{"compound": "Ti3Nb3Ir2", "space_group": "R32", "system": "neutral Nb vacancy, 32-atom cell, from the pure elements", "method": "PBEsol", "formation enthalpy [eV]": 2.98}
{"compound": "Ru2Si", "space_group": "Pnma", "method": "GAM", "D(E) averaged from about 0.4 eV below to about 0.4 eV above E_F [states/eV per atom]": 0.842}
{"compound": "monoclinic Hf2SnSSe5", "space_group": "Cm", "system": "substitutional Sb on the Se site (SbSe) (site 3 of 3), 1 in 30", "method": "r2SCAN+D3(BJ)", "calculated energy gap between occupied and unoccupied states [eV]": 0.000}
{"compound": "trigonal NbS", "space_group": "P3m1", "method": "r2SCAN+rVV10", "D(E) averaged from about 0.4 eV below to about 0.4 eV above E_F [states/eV per atom]": 0.565}
{"compound": "triclinic ZrSiP2", "space_group": "P1", "system": "substitutional As on the P site (AsP) (next to 1 Si), 1 in 14", "method": "PET-OMAD-S (machine-learned potential)", "energy of substitution [eV]": 0.43}
{"compound": "tetragonal LaY2In3", "space_group": "P4/mmm", "system": "substitutional Hg on the In site (HgIn) (14-fold site), 1 in 12", "method": "MACE-MPA-0 (machine-learned potential)", "energy of substitution [eV]": 0.00}
{"compound": "trigonal Mn2Ga2Se5", "space_group": "P-3m1", "method": "HSE06", "remark": "not the ground state", "net magnetic moment μ [Bohr magnetons per atom]": 1.11}
{"compound": "orthorhombic In7P3As3Sb", "space_group": "Imm2", "system": "substitutional Se on the P site (SeP) (site 2 of 3), 1 in 6", "method": "HSE06", "calculated energy gap between occupied and unoccupied states [eV]": 0.000}
{"compound": "Zr6CoSi2", "space_group": "P31m", "system": "neutral O interstitial, 27-atom cell, from the pure elements", "method": "PBEsol", "formation enthalpy [eV]": -3.82}
{"compound": "trigonal Mg3Nb6O11", "space_group": "P-3m1", "system": "substitutional Li on the Mg site (LiMg) (4-fold site), 1 in 9", "method": "r2SCAN", "a-axis lattice constant [angstrom]": 6.044, "lattice parameter c [angstrom]": 7.468, "average bond length at the dopant site (4 nearest neighbors) [angstrom]": 2.040, "ΔV/V (per-atom volumes) [%]": -0.162}
{"compound": "rhombohedral Sc4IrPt2Zn", "space_group": "R-3m", "system": "neutral Sc monovacancy (VSc) (8-fold site), 32-atom cell", "method": "r2SCAN", "average outward relaxation of the first-neighbor shell around the defect [angstrom]": -0.416, "maximum change in position of a host atom [angstrom]": 1.130}
{"compound": "tetragonal Ti3GaN", "space_group": "P4/mbm", "system": "(1 0 0) surface, 5.7 Å film", "method": "PBEsol", "surface energy γ [J/m2]": 2.38}
{"compound": "tetragonal TaRh4Al5", "space_group": "P4/mmm", "method": "PBEsol", "formation energy per atom [eV/atom]": -0.91}
{"compound": "monoclinic Tl2HfSe3", "space_group": "P2_1/m", "system": "(0 1 0) surface, 4.0 Å film", "method": "BLYP", "E_vac − E_CBM [eV]": 3.34}
{"compound": "BaMnFeP2", "space_group": "I-4m2", "system": "(100) surface, 3.8 Å film", "method": "r2SCAN", "WF [eV]": 3.78}
{"compound": "monoclinic Cu4Mg2TiSnS2Te6", "space_group": "Cm", "method": "HSE06", "enthalpy of mixing ΔH_mix from the Cm end members Cu2MgSnSTe3 and Cu2MgTiSTe3 [meV per atom]": 2.485}
{"compound": "trigonal ZrNbCAs", "space_group": "P-3m1", "system": "neutral As monovacancy (VAs), 32-atom cell, from the pure elements", "method": "optB88-vdW", "remark": "doubtful: it includes the strain energy of another functional's geometry", "formation enthalpy [eV]": 2.79}
{"compound": "rhombohedral SnZrO3", "space_group": "R-3", "system": "neutral Zr self-interstitial (Zr_i), 40-atom cell", "method": "r2SCAN+rVV10", "maximum change in position of a host atom [angstrom]": 2.308}
{"compound": "hexagonal BaSi2", "space_group": "P6/mmm", "system": "substitutional W on the Si site (WSi), 1 in 24", "method": "MACE-MPA-0 (machine-learned potential)", "energy of substitution [eV]": 1.62}
{"compound": "trigonal BaCa2P2", "space_group": "P-3m1", "method": "GW (G₀W₀@r2SCAN)", "calculated width of the largest electronic gap close to E_F [eV]": 2.370, "calculated energy gap between occupied and unoccupied states [eV]": 2.370}
{"compound": "BPSe4", "space_group": "I-4", "method": "r2SCAN", "a-axis lattice constant [angstrom]": 5.706, "lattice parameter c [angstrom]": 8.537}
{"compound": "tetragonal Mg4AgGa5", "space_group": "P4/mmm", "system": "(1 0 1) surface, 8.9 Å film", "method": "r2SCAN", "WF [eV]": 3.92}
{"compound": "hexagonal Sc6Sn2Si", "space_group": "P-62m", "system": "(10-10) surface, 6.6 Å film", "method": "HSE06", "WF [eV]": 3.61}
{"compound": "tetragonal BaNb4O6", "space_group": "P4/mmm", "system": "substitutional Pb on the Nb site (PbNb) (5-fold site), 1 in 16", "method": "r2SCAN+SOC", "energy of substitution [eV]": 5.38}